Computed values

Q: What does PBEsol ΔSCF on r2SCAN+rVV10 geometries give for a surface Al atom (bonded to 3 O and Cl, and to N of the adsorbate; 1.9 Å below the adsorbate-free surface's top heavy atom) beside the adsorbed product of the step O-H* + SiH2(NEt2)2 → O-SiH2(NEt2)* + HNEt2 on chlorinated α-Al2O3(0001), with 5.1 terminal Cl and 5.1 bridging OH per nm² (coverage 0.73 per nm²) (remark: its lab check passed, but had no case like this; the product may have lower forms)?
A: The core-level Al 2p3/2 binding-energy shift (relative to the substrate's own line) is -0.24 eV.

Q: What does HSE06 ΔSCF on r2SCAN+rVV10 geometries give for a surface Al atom (bonded to 3 N, and to Cl of the adsorbate; 1.5 Å below the adsorbate-free surface's top heavy atom) beside reacted BCl3 (split into BCl2F (with F from the slab, with no bond to the surface) and Cl (on Al)) on AlN(10-10), with one F on each top Al and one H on each top N (adsorbed at a surface density of 1.08 × 10¹⁴ per cm²) (remark: its lab check passed, but had no case like this; other products may be lower)?
A: The core-level Al 2p3/2 binding-energy shift (relative to the substrate's own line) is 0.31 eV.